Calculated properties

| crystal | space group | theory | transverse acoustic velocity vT in polycrystalline form [km s⁻¹] | Debye temperature from elastic constants [K] |
|---|---|---|---|---|
| Co6In2CN | Fm-3m | PET-OMat-S (machine-learned potential) | 3.070 | 455.1 |